Simulation summary

DFT-LDA predicts that a neutral Zn vacancy defect (VZn) in Ca₃Ag₂Zn₂P₄ (P3̄m1) (33-atom host supercell) has a density of states within about 0.4 eV of the Fermi level of 0.262 states/eV per atom.
DFT-LDA gives Ba₃InO (Pm3̄m) a density of states within about 0.4 eV of the Fermi level of 0.804 states/eV per atom.
r2SCAN meta-GGA predicts that substitutional Y on the La site (YLa) in ordered Mg₀.₅Zn₀.₅La (P4/mmm) (1 of 16 replaced) has a density of states within about 0.4 eV of the Fermi level of 0.897 states/eV per atom.
GGA-PBEsol gives Ti₅Nb₃C₂N₆ (Pm) a density of states within about 0.4 eV of the Fermi level of 0.391 states/eV per atom.
r2SCAN+SOC gives substitutional Ga on the Al site (GaAl) (next to 6 Rh and 2 Ru) in RuRh₅Al₆ (Immm) (1 of 12 replaced) a density of states within about 0.4 eV of the Fermi level of 0.167 states/eV per atom.
r2SCAN meta-GGA gives substitutional Bi on the Ge site (BiGe) in Pd₆Cu₂Ge (C2/m) (1 of 4 replaced) a density of states within about 0.4 eV of the Fermi level of 0.538 states/eV per atom.
vdW-DF gives CaPtSb (Pnma) a density of states within about 0.4 eV of the Fermi level of 0.393 states/eV per atom.
r2SCAN meta-GGA predicts that TaPd₆Cu₅ (Cmmm) has a density of states within about 0.4 eV of the Fermi level of 0.334 states/eV per atom.
GGA-PBEsol predicts that a neutral Au-on-Pd antisite in Pd2Au (I4/mmm) (27-atom cell) has a density of states within about 0.4 eV of the Fermi level of 1.157 states/eV per atom.
r2SCAN meta-GGA gives substitutional Hg on the Al site (HgAl) (next to 5 Al and 6 Cu) in eta2-AlCu (1 of 15 replaced) a density of states within about 0.4 eV of the Fermi level of 0.191 states/eV per atom.
HSE06 hybrid DFT gives a neutral C vacancy defect (VC) in Ti₂NbCN₂ (I4/mmm) (30-atom host supercell) a density of states within about 0.4 eV of the Fermi level of 0.315 states/eV per atom.
SCAN+rVV10 predicts that Au₃AgSn₃ (R3̄) has a density of states within about 0.4 eV of the Fermi level of 0.338 states/eV per atom.
r2SCAN+rVV10+SOC gives RuPd₂O₆ (P3̄1m) a density of states within about 0.4 eV of the Fermi level of 0.366 states/eV per atom, a largest spin moment on one atom of 1.475 μB and a largest orbital moment on one atom, in size of 0.071 μB.
r2SCAN+rVV10 gives RhPtAg (P2/m) a density of states within about 0.4 eV of the Fermi level of 1.168 states/eV per atom.
r2SCAN meta-GGA predicts that the (100) surface of SrZn₃ (C2/m) (6.1-Å-thick slab) has a density of states within about 0.4 eV of the Fermi level of 0.576 states/eV per atom.
HSE06 hybrid DFT gives a substitutional Hf atom (HfSb) in A7 Sb (1 of 54 replaced) (remark: doubtful) a density of states within about 0.4 eV of the Fermi level of 0.245 states/eV per atom.
r2SCAN+rVV10 predicts that C substituting for O (6-fold site) in SrCu2O3 (Cmmm) (8.33% C) has a density of states within about 0.4 eV of the Fermi level of 0.416 states/eV per atom.
r2SCAN meta-GGA gives inverse perovskite Yb₃PbO (remark: doubtful: the average over energy may be far from the value at the Fermi level itself, and can even change the other way) a density of states within about 0.4 eV of the Fermi level of 7.147 states/eV per atom.
r2SCAN meta-GGA predicts that substitutional Nb on the Ti site (NbTi) in Zr₅Ti₂N₇ (I4/mmm) (25% Nb doping) has a density of states within about 0.4 eV of the Fermi level of 0.388 states/eV per atom.
optB88-vdW predicts that ZrIrRhIn (I4̄m2) has a density of states within about 0.4 eV of the Fermi level of 0.333 states/eV per atom.
vdW-DF3-opt2 predicts that BaLaSb (I4/mmm) has a density of states within about 0.4 eV of the Fermi level of 1.139 states/eV per atom.
HISS predicts that a neutral Y-on-Ga antisite in MgY2Ga2 (P4/mbm) (30-atom cell) has a density of states within about 0.4 eV of the Fermi level of 0.462 states/eV per atom.
GGA-PBEsol gives substitutional Re on the Sc site (ReSc) in rock salt ScN (Fm3̄m) (3.7% Re doping) a density of states within about 0.4 eV of the Fermi level of 0.128 states/eV per atom.
r2SCAN meta-GGA predicts that a neutral Sb-on-Ni antisite defect (SbNi) in Ni₃Sb (Pm3̄n) (32-atom host supercell) has a density of states within about 0.4 eV of the Fermi level of 0.779 states/eV per atom.
PBEsol+SOC predicts that NaBa3Ta2O9 (P-3m1) has a density of states within about 0.4 eV of the Fermi level of 0.654 states/eV per atom.
r2SCAN meta-GGA predicts that Ni substituting for Cu in L12 AuCu3 (Pm-3m) (1 in 24) has a density of states within about 0.4 eV of the Fermi level of 0.305 states/eV per atom.
GGA-PBEsol gives substitutional Lu on the Sc site (LuSc) in Sc₂NO (R3̄m) (1 of 26 replaced) a density of states within about 0.4 eV of the Fermi level of 0.254 states/eV per atom.
optPBE-vdW predicts that a neutral Mn-on-Co antisite defect (MnCo) (site 4 of 5) in Mn₂FeCo₅B₄ (Cm) (36-atom host supercell) has a density of states within about 0.4 eV of the Fermi level of 0.957 states/eV per atom, a spin polarisation near the Fermi level of -12.48 %, a net spin moment of the cell of 26.55 μB and a largest spin moment on one atom of 2.008 μB.
SCAN gives PtRh2S4 (I41/amd) a density of states within about 0.4 eV of the Fermi level of 0.506 states/eV per atom.
OFR2 predicts that a neutral As-on-Ti antisite defect (AsTi) in ZrTiAs₂Te₂ (Imm2) (30-atom host supercell) has a density of states within about 0.4 eV of the Fermi level of 0.336 states/eV per atom.
HSE06 hybrid DFT gives Y₃NiGa₃Si₂ (P31m) a density of states within about 0.4 eV of the Fermi level of 0.366 states/eV per atom.
HSE12 gives W₂MoAl (Ama2) a density of states within about 0.4 eV of the Fermi level of 0.297 states/eV per atom.